## K2Mn3S4 (P2/c)
r2SCAN results
rms displacement at 298 K (S, a): 0.118 Å
rms displacement at 298 K (S, b): 0.120 Å
rms displacement at 298 K (S, c): 0.119 Å

## α-O8P2Zn3
r2SCAN results
rms displacement at 298 K (Zn, a): 0.104 Å
rms displacement at 298 K (Zn, b): 0.099 Å
rms displacement at 298 K (Zn, c): 0.116 Å
rms displacement at 298 K (P, a): 0.085 Å
rms displacement at 298 K (P, b): 0.084 Å
rms displacement at 298 K (P, c): 0.098 Å

## Cu2S2SeSn (No. 36)
r2SCAN results
rms displacement at 298 K (Se, a): 0.105 Å
rms displacement at 298 K (Se, b): 0.101 Å
rms displacement at 298 K (Se, c): 0.099 Å
rms displacement at 298 K (S, a): 0.102 Å
rms displacement at 298 K (S, b): 0.105 Å
rms displacement at 298 K (S, c): 0.104 Å

## ZnMnTi(PO4)3 (Cc)
r²SCAN+U results
rms displacement at 298 K (O, a): 0.106 Å
rms displacement at 298 K (O, b): 0.103 Å
rms displacement at 298 K (O, c): 0.105 Å

## Ni2PtS6 (No. 12)
r²SCAN+rVV10 results
rms displacement at 298 K (S, a): 0.097 Å
rms displacement at 298 K (S, b): 0.082 Å
rms displacement at 298 K (S, c): 0.090 Å

## HgMg2Se5Zn2 (No. 119)
r²SCAN+rVV10 results
rms displacement at 298 K (Mg, c): 0.120 Å
rms displacement at 298 K (Mg, perpendicular to c): 0.121 Å
rms displacement at 298 K (Hg, c): 0.164 Å
rms displacement at 298 K (Hg, perpendicular to c): 0.180 Å
rms displacement at 298 K (Zn, c): 0.126 Å
rms displacement at 298 K (Zn, perpendicular to c): 0.125 Å

## CdCl8Ga2 (No. 12)
r²SCAN+rVV10 results
rms displacement at 298 K (Cl, a): 0.177 Å
rms displacement at 298 K (Cl, b): 0.200 Å
rms displacement at 298 K (Cl, c): 0.175 Å

## Tb2S3 (Pnma)
r2SCAN results
rms displacement at 298 K (Tb, a): 0.077 Å
rms displacement at 298 K (Tb, b): 0.072 Å
rms displacement at 298 K (Tb, c): 0.087 Å
rms displacement at 298 K (S, a): 0.080 Å
rms displacement at 298 K (S, b): 0.081 Å
rms displacement at 298 K (S, c): 0.084 Å